Computed values

gaseous ZrCl3(OEt) (name: trichloro(ethoxo)zirconium) was studied in B2GP-PLYP-D3(BJ)//ωB97X-D3(BJ) (remark: not checked against measurements), where its vertical IE equals 11.30 eV, its AIE equals 10.43 eV, its electron affinity (vertical) equals 0.08 eV, its AEA equals 0.88 eV and its first VDE of the corresponding monoanion equals 1.78 eV.
Within rev-vdW-DF2, the reaction dmbd* + O* → CH3C(CH)C(CH2)CH3* + OH* on Ru(0001) (dmbd: 2,3-dimethylbutadiene) is found to have a dTS(C-H), breaking bond of 1.50 angstrom, a H···O distance in the TS geometry (bond making) of 1.28 angstrom, a magnitude of the imaginary frequency at the transition state in the rigid-slab approximation of 1534 cm-1, a q_ads(TS), net Bader charge of -1.25 e and a change in forward activation energy on including zero-point energy of -0.15 eV.